Calculated properties

PBEsol run on VFr2Br6 (space group No. 225), In_V center, 1/4 substitution finished: density of states within about 0.4 eV of the Fermi level = 0.390 states/eV per atom, spin polarisation near the Fermi level = 81.89 %, net spin moment of the cell = 1.999 μB, largest spin moment on one atom = 0.759 μB
PBEsol run on GaCd2CuTeS3 (space group No. 8) finished: hole mass (harmonic mean over directions) = 0.224 m_e, energy of mixing from CuCd2GaTe4 and CuCd2GaS4 in the I-42m structure = 26.85 meV/atom
r2SCAN run on Li2SO4 (space group No. 63), neutral Vac_Li center (4-fold site), supercell of 42 atoms finished: mean outward shift of the defect site's first shell of neighbours = 0.063 Å, largest shift of a host atom = 0.096 Å
HSE12 run on InAg5Au4(100) surface (space group No. 12), 21.7 Å thick layer finished: computed band gap = 0.0 eV
PET-OMat-S+D3(BJ) (machine-learned potential) run on GaIrHfCa (space group No. 216) finished: bulk modulus = 130 GPa
PBEsol run on GaAl3Au4Zr4 (space group No. 215) finished: bulk modulus = 129 GPa
r2SCAN run on VTa2O6 (space group No. 162) finished: lattice constant a = 5.215 Å, lattice constant c = 4.467 Å, density = 8.032 g/cm³, mean distance to the nearest neighbour = 2.015 Å, shortest distance between two atoms = 1.996 Å
HSEsol run on RuCoSr3O6 (space group No. 167), Ta_Ru center, 1/4 substitution finished: computed widest gap near the Fermi level = 0.636 eV, computed gap between filled and empty levels = 0.359 eV, net spin moment of the cell = 17 μB, largest spin moment on one atom = 2.703 μB